Relaxed structures from a DFT study of interstitial C in GaAs (F-43m)

They can include metastable forms and reference structures, such as a clean host or a free molecule. Learned potentials proposed many of the starting structures, and made any amorphous part.

A periodic cell (As108CGa108, charge -1, net moment 1 μB), relaxed in HSE06:
217
Lattice="0 0 -17.0037 17.0042 0 0 0 -17.0043 0" pbc="T T T"
Ga 2.809 -14.195 -16.997
Ga 14.23 -14.223 -16.995
Ga 5.61 -11.376 -16.974
Ga 11.581 -11.429 -16.98
Ga 0.004 -11.343 -17.001
Ga 2.832 -8.5 -17.002
Ga 14.186 -8.499 -16.999
Ga 0.01 -5.659 -16.997
Ga 5.612 -5.608 -16.99
Ga 14.146 -2.855 -16.999
Ga 2.826 -2.813 -16.997
Ga -0.001 -0.03 -16.996
Ga 5.676 0.001 -17.001
As 9.801 -7.225 -15.722
As 1.406 -15.614 -15.576
As 7.095 -15.58 -15.588
As 12.755 -15.588 -15.587
As 4.201 -12.785 -15.564
As 15.611 -12.769 -15.573
As 9.947 -12.714 -15.637
As 1.415 -9.919 -15.582
As 4.234 -7.074 -15.576
As 15.601 -7.078 -15.58
As 7.085 -4.254 -15.575
As 12.715 -4.295 -15.609
As 1.42 -4.239 -15.578
As 4.26 -1.415 -15.58
As 9.918 -1.423 -15.589
As 15.566 -1.431 -15.583
As 6.941 -9.958 -15.492
As 12.876 -9.956 -15.505
Ga 11.305 -8.525 -14.259
Ga 8.508 -17.002 -14.172
Ga 0.008 -14.187 -14.157
Ga 5.667 -14.175 -14.168
Ga 11.33 -14.145 -14.193
Ga 2.813 -11.342 -14.152
Ga 8.509 -11.325 -14.192
Ga 0.01 -8.495 -14.161
Ga 2.831 -5.657 -14.159
Ga 8.54 -5.729 -14.225
Ga 14.154 -5.675 -14.177
Ga 11.33 -2.857 -14.178
Ga 5.68 -2.833 -14.165
Ga 16.993 -2.835 -14.166
Ga 2.841 -0.007 -14.163
Ga 14.16 -0.005 -14.164
Ga 14.255 -11.345 -14.099
Ga 5.607 -8.488 -14.105
As 9.927 -15.578 -12.763
As 7.096 -12.754 -12.767
As 12.761 -12.754 -12.751
As 9.92 -9.915 -12.768
As 7.082 -7.073 -12.753
As 12.717 -7.104 -12.795
As 9.901 -4.266 -12.769
As 15.574 -4.255 -12.758
As 1.414 -1.42 -12.751
As 12.742 -1.429 -12.758
As 4.256 -15.593 -12.746
As 15.579 -15.594 -12.747
As 1.411 -12.764 -12.732
As 4.214 -9.926 -12.717
As 15.636 -9.909 -12.704
As 1.42 -7.076 -12.741
As 4.257 -4.245 -12.747
As 7.092 -1.412 -12.748
Ga 14.148 -8.497 -11.355
Ga 11.331 -5.675 -11.358
Ga 2.844 -14.175 -11.328
Ga 8.504 -14.17 -11.341
Ga 14.16 -14.177 -11.33
Ga 0.016 -11.343 -11.301
Ga 5.678 -11.339 -11.34
Ga 11.332 -11.335 -11.346
Ga 2.825 -8.496 -11.315
Ga 8.498 -8.502 -11.348
Ga 5.678 -5.663 -11.332
Ga 16.994 -5.664 -11.338
Ga 2.834 -2.833 -11.335
Ga 8.51 -2.835 -11.337
Ga 14.164 -2.836 -11.339
Ga -0.001 -0.002 -11.334
Ga 5.676 -0.001 -11.329
Ga 11.332 -0.002 -11.342
As 1.418 -15.59 -9.917
As 7.093 -15.585 -9.915
As 12.745 -15.594 -9.916
As 4.267 -12.758 -9.917
As 9.919 -12.752 -9.921
As 15.577 -12.759 -9.911
As 1.429 -9.92 -9.908
As 7.089 -9.919 -9.921
As 12.747 -9.919 -9.924
As 4.259 -7.078 -9.915
As 9.918 -7.087 -9.925
As 15.568 -7.08 -9.932
As 12.743 -4.254 -9.931
As 1.414 -4.249 -9.922
As 7.092 -4.246 -9.914
As 4.252 -1.416 -9.917
As 9.916 -1.406 -9.91
As 15.584 -1.419 -9.922
Ga 8.511 -16.982 -8.479
Ga 5.684 -14.17 -8.492
Ga 11.33 -14.173 -8.498
Ga 17.002 -14.174 -8.502
Ga 2.844 -11.339 -8.508
Ga 8.504 -11.334 -8.498
Ga 14.159 -11.336 -8.499
Ga 0.003 -8.495 -8.532
Ga 5.675 -8.5 -8.5
Ga 11.334 -8.502 -8.502
Ga 2.84 -5.661 -8.508
Ga 8.508 -5.67 -8.5
Ga 14.161 -5.661 -8.508
Ga -0.001 -2.832 -8.504
Ga 5.676 -2.828 -8.502
Ga 11.333 -2.838 -8.506
Ga 2.838 0.001 -8.5
Ga 14.167 -0.002 -8.504
As 4.26 -15.588 -7.086
As 15.584 -15.59 -7.088
As 1.428 -12.761 -7.097
As 12.74 -12.756 -7.079
As 7.09 -12.745 -7.071
As 4.237 -9.911 -7.099
As 9.919 -9.918 -7.08
As 15.625 -9.926 -7.124
As 1.408 -7.074 -7.11
As 7.094 -7.086 -7.078
As 12.756 -7.083 -7.088
As 9.928 -4.258 -7.078
As 4.256 -4.244 -7.09
As 15.581 -4.244 -7.091
As 1.418 -1.415 -7.087
As 7.093 -1.413 -7.082
As 12.745 -1.413 -7.091
As 9.906 -15.547 -7.045
Ga 5.685 -16.995 -5.666
Ga 11.331 -17 -5.67
Ga 2.839 -14.174 -5.671
Ga 14.168 -14.172 -5.67
Ga 0.016 -11.343 -5.682
Ga 5.642 -11.329 -5.686
Ga 11.319 -11.345 -5.651
Ga 2.812 -8.496 -5.691
Ga 14.236 -8.493 -5.727
Ga 0.009 -5.656 -5.683
Ga 5.668 -5.667 -5.672
Ga 2.845 -2.826 -5.672
Ga 8.505 -2.839 -5.666
Ga 14.161 -2.829 -5.674
Ga 17.002 0 -5.671
Ga 8.522 -14.093 -5.59
Ga 8.501 -8.512 -5.65
Ga 11.332 -5.687 -5.647
As 12.867 -9.956 -4.358
As 1.428 -15.599 -4.259
As 12.741 -15.58 -4.253
As 4.245 -12.757 -4.255
As 15.615 -12.77 -4.268
As 1.418 -9.92 -4.259
As 7.02 -9.903 -4.283
As 4.205 -7.064 -4.28
As 15.611 -7.07 -4.268
As 7.097 -4.266 -4.251
As 1.412 -4.23 -4.262
As 12.762 -4.25 -4.252
As 4.267 -1.415 -4.255
As 15.578 -1.409 -4.256
As 7.09 -15.573 -4.242
As 9.95 -7.131 -4.22
As 9.919 -1.419 -4.25
As 9.877 -12.626 -4.125
Ga 5.617 -8.475 -2.871
Ga 11.588 -8.481 -2.948
Ga 8.504 -17.001 -2.831
Ga 14.16 -17.001 -2.833
Ga 0.016 -14.184 -2.84
Ga 5.641 -14.19 -2.826
Ga 11.319 -14.152 -2.842
Ga 14.211 -11.351 -2.848
Ga 2.835 -11.336 -2.834
Ga 0.004 -8.499 -2.841
Ga 2.815 -5.652 -2.839
Ga 8.513 -5.692 -2.823
Ga 14.254 -5.601 -2.84
Ga 0.017 -2.8 -2.84
Ga 5.678 -2.84 -2.836
Ga 11.334 -2.845 -2.833
Ga 2.844 -0.006 -2.836
Ga 8.362 -11.186 -2.68
As 12.858 -12.849 -1.451
As 6.952 -6.995 -1.454
As 12.872 -7.01 -1.455
As 4.236 -15.602 -1.409
As 9.918 -15.58 -1.417
As 15.622 -15.622 -1.423
As 1.418 -12.76 -1.418
As 7.014 -12.784 -1.401
As 4.245 -9.918 -1.416
C 8.931 -9.888 -1.372
As 15.6 -9.92 -1.419
As 1.415 -7.08 -1.417
As 9.923 -4.267 -1.413
As 4.216 -4.217 -1.423
As 15.635 -4.202 -1.408
As 1.428 -1.405 -1.418
As 7.09 -1.42 -1.416
As 12.747 -1.42 -1.417
As 10.716 -9.44 -0.959
Ga 8.136 -8.63 -0.117
Ga 8.499 -14.149 -0.011
Ga 11.302 -5.765 -0.024
Ga 8.5 -2.849 0.001
Ga 11.333 0.001 0

A periodic cell (As108CGa108, charge +1, net moment 1 μB), relaxed in HSE06:
217
Lattice="0 0 -17.0037 17.0042 0 0 0 -17.0043 0" pbc="T T T"
Ga 14.022 -14.08 -16.991
Ga 11.297 -11.29 -16.999
Ga 0 -5.662 -16.997
Ga 5.687 -5.691 -16.992
Ga 8.507 -2.851 -17.002
C 1.051 -0.005 -16.999
Ga 2.972 -2.893 -16.931
As 1.701 -15.73 -15.728
As 7.109 -15.579 -15.579
As 12.692 -15.577 -15.578
As 15.585 -12.788 -15.621
As 4.293 -12.726 -15.58
As 9.907 -12.733 -15.583
As 1.412 -9.926 -15.591
As 7.08 -9.909 -15.581
As 12.767 -9.928 -15.588
As 4.242 -7.086 -15.584
As 9.91 -7.12 -15.577
As 15.59 -7.083 -15.586
As 7.112 -4.282 -15.58
As 12.676 -4.315 -15.561
As 1.428 -4.24 -15.592
As 4.366 -1.45 -15.554
As 9.904 -1.426 -15.578
As 15.306 -1.549 -15.454
Ga 0.012 -14.323 -14.325
Ga 5.693 -14.167 -14.166
Ga 11.301 -14.152 -14.152
Ga 2.825 -11.35 -14.178
Ga 14.185 -11.357 -14.173
Ga 8.494 -11.324 -14.162
Ga 0.003 -8.505 -14.172
Ga 5.652 -8.508 -14.164
Ga 11.351 -8.516 -14.164
Ga 2.834 -5.668 -14.159
Ga 8.509 -5.7 -14.154
Ga 14.169 -5.677 -14.165
Ga 11.299 -2.852 -14.152
Ga 0.014 -2.824 -14.18
Ga 8.507 -0.002 -14.152
Ga 14.021 -16.991 -14.08
Ga 5.739 -2.875 -14.129
Ga 2.972 -0.072 -14.11
As 15.586 -15.621 -12.791
As 1.399 -12.848 -12.848
As 12.754 -12.756 -12.756
As 4.232 -9.93 -12.753
As 15.594 -9.931 -12.762
As 1.413 -7.086 -12.751
As 15.588 -4.241 -12.763
As 1.428 -1.412 -12.764
As 4.294 -15.58 -12.726
As 9.907 -15.583 -12.733
As 7.086 -12.743 -12.744
As 9.923 -9.919 -12.749
As 7.073 -7.099 -12.745
As 12.761 -7.094 -12.745
As 4.26 -4.258 -12.746
As 9.906 -4.274 -12.73
As 7.112 -1.424 -12.722
As 12.676 -1.443 -12.689
Ga 14.186 -14.174 -11.358
Ga 0.007 -11.386 -11.386
Ga 11.298 -17 -11.291
Ga 2.825 -14.178 -11.349
Ga 8.494 -14.163 -11.324
Ga 5.658 -11.334 -11.334
Ga 11.34 -11.336 -11.335
Ga 2.826 -8.509 -11.333
Ga 8.502 -8.507 -11.332
Ga 14.179 -8.513 -11.333
Ga 5.664 -5.681 -11.323
Ga 11.344 -5.679 -11.325
Ga 16.999 -5.666 -11.338
Ga 2.834 -2.845 -11.336
Ga 8.509 -2.849 -11.304
Ga 14.169 -2.839 -11.327
Ga 0 -0.006 -11.342
Ga 5.687 -0.012 -11.313
As 1.413 -15.591 -9.927
As 7.08 -15.582 -9.909
As 12.768 -15.587 -9.929
As 4.233 -12.753 -9.93
As 15.594 -12.762 -9.932
As 9.922 -12.749 -9.92
As 1.403 -9.942 -9.942
As 7.079 -9.92 -9.92
As 12.755 -9.919 -9.92
As 4.239 -7.091 -9.913
As 9.917 -7.089 -9.915
As 15.59 -7.086 -9.918
As 1.413 -4.253 -9.918
As 7.073 -4.259 -9.905
As 12.761 -4.259 -9.91
As 4.242 -1.42 -9.918
As 9.91 -1.427 -9.884
As 15.59 -1.418 -9.921
Ga 0.003 -14.172 -8.505
Ga 5.652 -14.165 -8.507
Ga 11.351 -14.164 -8.517
Ga 2.826 -11.334 -8.508
Ga 8.501 -11.333 -8.506
Ga 14.18 -11.333 -8.513
Ga 0.003 -8.502 -8.502
Ga 5.665 -8.502 -8.502
Ga 11.338 -8.502 -8.502
Ga 2.826 -5.671 -8.495
Ga 8.502 -5.672 -8.497
Ga 14.179 -5.671 -8.491
Ga 0.003 -2.832 -8.499
Ga 5.652 -2.84 -8.496
Ga 11.351 -2.84 -8.488
Ga 2.829 0 -8.502
Ga 8.487 -0.001 -8.502
Ga 14.176 0 -8.502
As 4.242 -15.584 -7.086
As 9.911 -15.577 -7.122
As 15.591 -15.585 -7.083
As 1.413 -12.751 -7.086
As 7.073 -12.745 -7.099
As 12.76 -12.744 -7.095
As 4.239 -9.912 -7.092
As 9.917 -9.915 -7.089
As 15.59 -9.918 -7.086
As 1.403 -7.062 -7.063
As 7.079 -7.084 -7.085
As 12.755 -7.084 -7.085
As 4.232 -4.251 -7.074
As 9.923 -4.255 -7.085
As 15.594 -4.242 -7.073
As 1.412 -1.413 -7.078
As 7.08 -1.423 -7.095
As 12.768 -1.416 -7.077
Ga 0 -16.997 -5.662
Ga 5.686 -16.993 -5.691
Ga 2.834 -14.16 -5.668
Ga 8.51 -14.155 -5.7
Ga 14.169 -14.165 -5.678
Ga 5.663 -11.324 -5.68
Ga 11.344 -11.325 -5.679
Ga 16.999 -11.338 -5.666
Ga 2.826 -8.496 -5.671
Ga 8.501 -8.498 -5.672
Ga 14.18 -8.491 -5.671
Ga 5.658 -5.67 -5.67
Ga 11.34 -5.669 -5.669
Ga 2.825 -2.826 -5.654
Ga 8.494 -2.842 -5.68
Ga 11.297 -0.005 -5.714
Ga 0.007 -5.618 -5.618
Ga 14.185 -2.831 -5.647
As 7.112 -15.58 -4.283
As 12.676 -15.561 -4.316
As 4.259 -12.746 -4.258
As 9.907 -12.73 -4.274
As 1.413 -9.918 -4.253
As 7.073 -9.905 -4.26
As 12.76 -9.909 -4.26
As 4.233 -7.074 -4.251
As 9.922 -7.084 -4.255
As 7.086 -4.26 -4.261
As 4.293 -1.424 -4.278
As 9.907 -1.42 -4.272
As 1.428 -15.593 -4.24
As 15.587 -12.762 -4.243
As 15.594 -7.072 -4.242
As 1.399 -4.156 -4.156
As 12.754 -4.248 -4.249
As 15.586 -1.383 -4.216
Ga 8.506 -17.002 -2.851
Ga 2.972 -16.932 -2.891
Ga 11.299 -14.153 -2.852
Ga 5.74 -14.129 -2.875
Ga 11.301 -2.852 -2.852
Ga 14.022 -0.012 -2.924
Ga 0.014 -14.178 -2.826
Ga 2.834 -11.337 -2.844
Ga 8.51 -11.305 -2.849
Ga 14.169 -11.326 -2.84
Ga 0.003 -8.499 -2.832
Ga 5.652 -8.497 -2.839
Ga 11.351 -8.487 -2.84
Ga 2.825 -5.655 -2.826
Ga 8.494 -5.68 -2.841
Ga 14.186 -5.646 -2.831
Ga 5.693 -2.838 -2.838
Ga 0.012 -2.68 -2.682
As 15.308 -15.452 -1.552
As 4.367 -15.554 -1.45
As 9.904 -15.578 -1.426
As 1.428 -12.765 -1.412
As 7.112 -12.721 -1.425
As 12.675 -12.688 -1.443
As 4.242 -9.918 -1.42
As 9.911 -9.883 -1.428
As 15.59 -9.921 -1.42
As 1.413 -7.078 -1.413
As 7.08 -7.095 -1.423
As 12.768 -7.075 -1.417
As 4.294 -4.278 -1.424
As 9.907 -4.271 -1.422
As 15.586 -4.213 -1.383
As 7.109 -1.425 -1.425
As 12.692 -1.426 -1.428
As 1.701 -1.276 -1.274
Ga 2.972 -14.114 -0.072
Ga 8.506 -14.153 -0.002
Ga 0 -11.342 -0.007
Ga 5.686 -11.313 -0.011
Ga 2.829 -8.502 0
Ga 8.487 -8.502 0.001
Ga 14.176 -8.502 0
Ga 11.298 -5.713 -0.005
Ga 14.022 -2.923 -0.013
Ga 5.724 0 0
Ga 11.295 0 0
Ga 16.167 0.001 -0.001

A periodic cell (As108CGa108), relaxed in HSE06:
217
Lattice="0 0 -17.0037 17.0042 0 0 0 -17.0043 0" pbc="T T T"
Ga 14.032 -14.079 -16.984
Ga 11.3 -11.292 -16.997
Ga 5.687 -5.692 -16.995
Ga 17 -5.661 -17
Ga 2.967 -2.889 -16.948
As 1.688 -15.715 -15.719
As 7.106 -15.579 -15.579
As 12.693 -15.576 -15.577
As 15.59 -12.79 -15.607
As 4.293 -12.721 -15.577
As 9.907 -12.733 -15.583
As 1.412 -9.925 -15.591
As 7.081 -9.906 -15.582
As 12.768 -9.929 -15.584
As 4.242 -7.085 -15.585
As 9.911 -7.117 -15.577
As 15.589 -7.084 -15.586
As 7.109 -4.279 -15.582
As 12.679 -4.312 -15.564
As 1.427 -4.238 -15.599
As 4.355 -1.447 -15.557
As 9.905 -1.426 -15.579
As 15.314 -1.541 -15.462
Ga 0.034 -14.318 -14.299
Ga 5.69 -14.165 -14.165
Ga 11.302 -14.152 -14.15
Ga 14.189 -11.359 -14.17
Ga 2.825 -11.346 -14.171
Ga 8.494 -11.323 -14.162
Ga 0 -8.507 -14.169
Ga 5.654 -8.506 -14.163
Ga 11.352 -8.515 -14.164
Ga 2.832 -5.666 -14.163
Ga 8.51 -5.696 -14.156
Ga 14.17 -5.677 -14.165
Ga 11.303 -2.852 -14.152
Ga 0.016 -2.82 -14.184
Ga 8.506 -0.002 -14.153
Ga 14.028 -16.988 -14.08
Ga 5.732 -2.87 -14.134
Ga 2.966 -0.056 -14.116
As 15.58 -15.613 -12.785
As 1.397 -12.825 -12.834
As 12.754 -12.756 -12.754
As 4.234 -9.925 -12.752
As 15.595 -9.933 -12.757
As 1.413 -7.084 -12.753
As 15.589 -4.24 -12.764
As 1.427 -1.405 -12.766
As 4.292 -15.577 -12.723
As 9.907 -15.583 -12.733
As 7.086 -12.742 -12.743
As 9.923 -9.918 -12.748
As 7.074 -7.094 -12.747
As 12.761 -7.093 -12.744
As 4.257 -4.256 -12.748
As 9.906 -4.271 -12.733
As 7.108 -1.422 -12.725
As 12.679 -1.44 -12.692
Ga 2.822 -14.17 -11.351
Ga 14.183 -14.176 -11.351
Ga 0.019 -11.379 -11.371
Ga 11.301 -17 -11.291
Ga 8.495 -14.163 -11.322
Ga 5.657 -11.333 -11.333
Ga 11.341 -11.336 -11.334
Ga 2.827 -8.506 -11.332
Ga 8.501 -8.505 -11.333
Ga 14.182 -8.514 -11.332
Ga 5.665 -5.679 -11.325
Ga 11.343 -5.678 -11.326
Ga 16.999 -5.667 -11.337
Ga 2.832 -2.841 -11.339
Ga 8.51 -2.847 -11.308
Ga 14.17 -2.839 -11.327
Ga 5.686 -0.009 -11.313
Ga 16.999 -0.004 -11.343
As 1.411 -15.589 -9.928
As 7.081 -15.581 -9.908
As 12.763 -15.587 -9.924
As 4.234 -12.752 -9.928
As 15.592 -12.759 -9.931
As 9.923 -12.749 -9.918
As 1.406 -9.932 -9.937
As 7.08 -9.919 -9.92
As 12.756 -9.92 -9.919
As 4.241 -7.089 -9.915
As 9.917 -7.088 -9.916
As 15.591 -7.088 -9.917
As 1.413 -4.251 -9.92
As 7.074 -4.257 -9.91
As 12.761 -4.26 -9.911
As 4.242 -1.419 -9.919
As 9.911 -1.427 -9.887
As 15.589 -1.418 -9.92
Ga 0 -14.171 -8.505
Ga 5.652 -14.165 -8.506
Ga 11.35 -14.168 -8.51
Ga 2.825 -11.331 -8.508
Ga 8.502 -11.333 -8.505
Ga 14.18 -11.336 -8.509
Ga 0.011 -8.505 -8.498
Ga 5.664 -8.502 -8.502
Ga 11.339 -8.503 -8.501
Ga 2.827 -5.672 -8.498
Ga 8.501 -5.671 -8.499
Ga 14.182 -5.672 -8.491
Ga 0 -2.835 -8.497
Ga 5.654 -2.841 -8.498
Ga 11.352 -2.84 -8.49
Ga 2.827 0 -8.503
Ga 8.49 -0.001 -8.502
Ga 14.173 -0.001 -8.5
As 4.241 -15.585 -7.087
As 9.908 -15.578 -7.117
As 15.59 -15.587 -7.082
As 1.413 -12.751 -7.086
As 7.075 -12.746 -7.097
As 12.758 -12.746 -7.093
As 4.241 -9.914 -7.09
As 9.918 -9.916 -7.088
As 15.588 -9.917 -7.087
As 1.406 -7.067 -7.072
As 7.08 -7.085 -7.085
As 12.756 -7.086 -7.085
As 4.234 -4.252 -7.08
As 9.923 -4.256 -7.086
As 15.595 -4.247 -7.072
As 1.412 -1.413 -7.079
As 7.081 -1.422 -7.099
As 12.768 -1.42 -7.075
Ga 5.688 -16.997 -5.692
Ga 2.832 -14.163 -5.666
Ga 8.509 -14.159 -5.694
Ga 14.169 -14.166 -5.676
Ga 5.664 -11.327 -5.678
Ga 11.343 -11.329 -5.675
Ga 16.998 -11.338 -5.666
Ga 2.825 -8.496 -5.673
Ga 8.502 -8.499 -5.671
Ga 14.18 -8.495 -5.668
Ga 5.657 -5.671 -5.671
Ga 11.341 -5.671 -5.669
Ga 2.825 -2.832 -5.658
Ga 8.494 -2.842 -5.681
Ga 11.3 -0.006 -5.712
Ga 17.001 0.001 -5.658
Ga 0.018 -5.632 -5.625
Ga 14.189 -2.834 -5.646
As 7.107 -15.58 -4.281
As 12.68 -15.565 -4.312
As 4.257 -12.748 -4.256
As 9.906 -12.733 -4.271
As 1.413 -9.919 -4.253
As 7.075 -9.908 -4.259
As 12.758 -9.912 -4.258
As 4.234 -7.077 -4.252
As 9.923 -7.087 -4.255
As 7.087 -4.261 -4.262
As 4.294 -1.427 -4.285
As 9.907 -1.421 -4.272
As 1.429 -15.597 -4.238
As 15.588 -12.763 -4.241
As 15.592 -7.073 -4.245
As 12.754 -4.251 -4.249
As 1.397 -4.17 -4.178
As 15.59 -1.396 -4.215
Ga 2.97 -16.947 -2.889
Ga 5.732 -14.137 -2.868
Ga 11.302 -2.854 -2.852
Ga 8.504 0.001 -2.851
Ga 14.032 -0.02 -2.925
Ga 0.016 -14.182 -2.822
Ga 11.303 -14.155 -2.849
Ga 2.832 -11.339 -2.841
Ga 8.509 -11.31 -2.845
Ga 14.169 -11.328 -2.838
Ga 0 -8.499 -2.833
Ga 5.653 -8.499 -2.84
Ga 11.35 -8.495 -2.836
Ga 2.822 -5.654 -2.834
Ga 8.495 -5.682 -2.842
Ga 14.183 -5.654 -2.828
Ga 5.69 -2.839 -2.839
Ga 0.033 -2.705 -2.687
As 15.31 -15.455 -1.549
As 4.356 -15.558 -1.446
As 9.903 -15.579 -1.426
As 1.429 -12.766 -1.407
As 7.107 -12.723 -1.424
As 12.68 -12.692 -1.439
As 4.241 -9.917 -1.42
As 9.908 -9.888 -1.426
As 15.59 -9.922 -1.417
As 1.412 -7.076 -1.416
As 7.082 -7.097 -1.424
As 12.763 -7.08 -1.417
As 4.294 -4.282 -1.427
As 9.907 -4.271 -1.421
As 15.581 -4.219 -1.391
As 7.106 -1.425 -1.426
As 12.693 -1.427 -1.429
As 1.69 -1.288 -1.293
Ga 2.969 -14.117 -0.058
C 1.08 -17 -0.008
Ga 16.197 -16.999 -0.005
Ga 8.504 -14.153 -0.002
Ga 5.687 -11.312 -0.008
Ga 17.001 -11.346 -0.001
Ga 2.827 -8.501 0
Ga 8.49 -8.502 0.001
Ga 14.174 -8.504 0.001
Ga 11.301 -5.713 -0.004
Ga 8.506 -2.851 0.001
Ga 14.028 -2.923 -0.016
Ga 5.718 -0.002 0.001
Ga 11.296 0 0
